Q: What does RPBE//rev-vdW-DF2 give for CH₃(ads) → CH₂(ads) + H(ads) on the Ru(10-11) surface?
A: The activation barrier from the adsorbed reactant is 0.47 eV.

Q: What does RPBE//rev-vdW-DF2 give for the reaction Rh(cyclo[CH2CH2CHCHCH2CHCHCH])(Cp)* → Rh(Cp)* + cyclo[CH2CH2CHCHCH2CHCHCH]* on Rh(111) (remark: a bond is so stretched that an adsorbate may be little more than its pieces; close to its periodic image, so may depend on the cell's size; DFT didn't follow the whole path; the saddle is mainly another motion than the bond's breaking)?
A: The activation barrier from the adsorbed reactant is 1.30 eV.